DFT results

| formula | symmetry | case | functional | remark | result |
|---|---|---|---|---|---|
| triclinic Sr2CrN3(001) surface | P-1, triclinic | 6.0 Å thick film | TASK | - | EA 0.9 eV |
| Co5Ni2 | C2/m | (001) surface, 16.2 Å film | HSE | - | net magnetization 1.6 μB/atom |
| MgLaSn | I4/mmm | neutral Sn vacancy, 30-atom cell, from the pure elements | DFT-LDA | doubtful: it includes the strain energy of another functional's geometry | formation energy 2.7 eV |
| monoclinic Fe9Ge(010) surface | C2/m, monoclinic | 6.0 Å thick film | MACE-MPA-0 (machine-learned potential) | - | surface energy σ 2.3 J/m2 |